Calculated properties

With DD-PBE0 on HSE06 geometries, we obtain for S on O's site next to S on O's site in alpha-quartz SiO2 (space group P3221) (charge +1, spin 1/2, about C2 symmetry, nucleus: O with 2 Si at 1.60 to 1.62 Å, 2.89 Å from the atom with the most spin, mean of 2 alike) an isotropic ¹⁷O hyperfine coupling a of -10.2 MHz, an axial ¹⁷O hyperfine coupling b (A∥ = a + 2b) of -3.22 MHz, a quadrupole coupling eQVzz/h of ¹⁷O of -5.27 MHz and a net spin on the atom (in its Voronoi cell) of 0.019 electrons.
Calculations on interstitial Ir in monoclinic HfO2 (space group P21/c) (charge +2, spin 1/2, about Ci symmetry, nucleus: O with 1 Ir at 2.01 Å and 3 Hf at 2.13 to 2.23 Å, 2.01 Å from the atom with the most spin, mean of 2 alike) with DFT-HSE06 yield an isotropic ¹⁷O hyperfine coupling a of -2.26 MHz, an axial ¹⁷O hyperfine coupling b (A∥ = a + 2b) of -3.54 MHz, a quadrupole coupling eQVzz/h of ¹⁷O of -4.99 MHz, a field-gradient asymmetry η of 0.41, a net spin on the atom (in its Voronoi cell) of 0.016 electrons and a net p spin on the atom (in its PAW sphere) of 0.008 electrons.
Calculations on a F–Mg defect pair (F_{O}–Mg_{Ga}) in β-Ga2O3 (charge +1, spin 1/2, on the O site with 3 Ga at a mean 1.91 Å and the Ga site with 6 O at a mean 2.00 Å, about C1 symmetry, nucleus: O with 2 Ga at 1.92 to 2.11 Å and 1 Mg at 2.13 Å, with the most spin) with r2SCAN on HSE06 geometries (remark: in a test radical the isotropic part was over 25% off the all-electron value) yield an isotropic ¹⁷O hyperfine coupling a of -91.2 MHz and an axial ¹⁷O hyperfine coupling b (A∥ = a + 2b) of -110 MHz.
Calculations on a Ga–Mg defect pair (Ga_{Al}–Mg_{Al}) in sapphire (Al2O3) (charge 0, spin 1/2, about C1 symmetry, nucleus: O with 4 Al at 1.88 to 2.03 Å, 2.48 Å from the atom with the most spin) with PBEsol on HSE06 geometries yield an isotropic ¹⁷O hyperfine coupling a of -11.2 MHz, an axial ¹⁷O hyperfine coupling b (A∥ = a + 2b) of -25.8 MHz, a quadrupole coupling eQVzz/h of ¹⁷O of -1.10 MHz and a net spin on the atom (in its Voronoi cell) of 0.160 electrons.
With r2SCAN on HSE06 geometries, we obtain for Ru on Ti's site in tetragonal SrTiO3 (space group I4/mcm) (charge -1, spin 1/2, about C4h symmetry, nucleus: O with 2 Ti at 1.94 to 1.98 Å and 2 Sr at 2.66 to 2.69 Å, 4.26 Å from the atom with the most spin, mean of 4 alike) (remark: some of the distortion may be the host's own; in a test radical the isotropic part was over 25% off the all-electron value) an isotropic ¹⁷O hyperfine coupling a of -0.87 MHz and an axial ¹⁷O hyperfine coupling b (A∥ = a + 2b) of -0.73 MHz.
Calculations on a N–N defect pair (N_{O}–N_{O}) in sinoite (Si2N2O) (charge -1, spin 1/2, about Cs symmetry, nucleus: O with 2 Si at 1.62 Å, 5.19 Å from the atom with the most spin, mean of 2 alike) with DFT-HSE06 (remark: this charge is never the stable one) yield an isotropic ¹⁷O hyperfine coupling a of -2.44 MHz, an axial ¹⁷O hyperfine coupling b (A∥ = a + 2b) of -0.40 MHz, a quadrupole coupling eQVzz/h of ¹⁷O of -5.32 MHz, a field-gradient asymmetry η of 0.08, a net spin on the atom (in its Voronoi cell) of 0.002 electrons and a net p spin on the atom (in its PAW sphere) of 0.002 electrons.
Calculations on a N–N defect pair (N_{O}–N_{O}) in indium gallium zinc oxide InGaZnO4 (space group P2/m) (Ga and Zn ordered in rows, charge +1, spin 1/2, on the O site with 2 Ga and 2 Zn at a mean 1.99 Å and the O site with 2 Ga and 2 Zn at a mean 1.99 Å, about C2h symmetry, nucleus: O with 1 Zn at 2.01 Å and 3 In at 2.17 to 2.20 Å, 3.44 Å from the atom with the most spin, mean of 4 alike) with PBEsol on HSE06 geometries yield an isotropic ¹⁷O hyperfine coupling a of -2.68 MHz, an axial ¹⁷O hyperfine coupling b (A∥ = a + 2b) of -1.02 MHz, a quadrupole coupling eQVzz/h of ¹⁷O of -1.13 MHz and a net spin on the atom (in its Voronoi cell) of 0.006 electrons.
Calculations on a Co atom occupying an In lattice site in bixbyite In2O3 (charge -1, spin 3/2, on the In site with 6 O at a mean 2.19 Å, about C2 symmetry, nucleus: O with 3 In at 2.11 to 2.16 Å and 1 Co at 2.24 Å, 2.24 Å from the atom with the most spin, mean of 2 alike) with DD-PBE0 on HSE06 geometries yield an isotropic ¹⁷O hyperfine coupling a of -8.41 MHz, an axial ¹⁷O hyperfine coupling b (A∥ = a + 2b) of -2.47 MHz, a quadrupole coupling eQVzz/h of ¹⁷O of 2.71 MHz and a net spin on the atom (in its Voronoi cell) of 0.031 electrons.
Calculations on a Zn atom occupying a Hf lattice site in ordered Hf0.5Zr0.5O2 (space group Pc) (polar orthorhombic phase, Hf and Zr in alternate (001) planes, charge -1, spin 1/2, about C1 symmetry, nucleus: O with 1 Hf at 2.00 Å, 1 Zr at 2.09 Å and 1 Zn at 2.16 Å, 2.68 Å from the atom with the most spin) with r2SCAN on HSE06 geometries (remark: this charge is never the stable one; in a test radical the isotropic part was over 25% off the all-electron value) yield an isotropic ¹⁷O hyperfine coupling a of -10.3 MHz and an axial ¹⁷O hyperfine coupling b (A∥ = a + 2b) of -10.4 MHz.
With PBEsol on HSE06 geometries, we obtain for a Ni atom occupying a Zr lattice site in baddeleyite (ZrO2) (charge +2, spin 1, about C1 symmetry, nucleus: O with 3 Zr at 2.06 to 2.14 Å, 4.73 Å from the atom with the most spin) (remark: a lower, rearranged state exists) an isotropic ¹⁷O hyperfine coupling a of -3.09 MHz, an axial ¹⁷O hyperfine coupling b (A∥ = a + 2b) of -6.50 MHz, a quadrupole coupling eQVzz/h of ¹⁷O of -0.78 MHz and a net spin on the atom (in its Voronoi cell) of 0.086 electrons.
With PBEsol on HSE06 geometries, we obtain for Hg on Ti's site in rutile TiO2 (space group P42/mnm) (charge -1, spin 1/2, about Ci symmetry, nucleus: O with 3 Ti at 1.93 to 1.99 Å, 4.59 Å from the atom with the most spin, mean of 4 alike) (remark: this charge is never the stable one) an isotropic ¹⁷O hyperfine coupling a of -1.49 MHz, an axial ¹⁷O hyperfine coupling b (A∥ = a + 2b) of -2.90 MHz, a quadrupole coupling eQVzz/h of ¹⁷O of 1.01 MHz and a net spin on the atom (in its Voronoi cell) of 0.018 electrons.
Calculations on a La–P defect pair (La_{Hf}–P_{Si}) in hafnon (HfSiO4) (charge -1, spin 1/2, about C1 symmetry, nucleus: O with 1 P at 1.67 Å and 2 Hf at 2.07 to 2.21 Å, 1.67 Å from the atom with the most spin) with PBEsol on HSE06 geometries (remark: this charge is never the stable one) yield an isotropic ¹⁷O hyperfine coupling a of -123 MHz, an axial ¹⁷O hyperfine coupling b (A∥ = a + 2b) of -24.2 MHz, a quadrupole coupling eQVzz/h of ¹⁷O of -3.85 MHz and a net spin on the atom (in its Voronoi cell) of 0.156 electrons.